Calculations on CuAgHgSnTe₄ in C2 with PBEsol yield a mass density of 6.694 g/cm3, a ⟨dNN⟩ of 2.633 angstrom, an average nearest-neighbor distance around Cu (CN = 4) of 2.539 angstrom and an average nearest-neighbor distance around Ag (CN = 4) of 2.730 angstrom.
Calculations on ordered Hf₀.₅Zr₀.₅Cl₂ in Pm with rVV10 yield a mass density of 5.230 g/cm3, a ⟨dNN⟩ of 2.612 angstrom, an average nearest-neighbor distance around Zr (CN = 6) of 2.634 angstrom and an average nearest-neighbor distance around Hf (CN = 6) of 2.611 angstrom.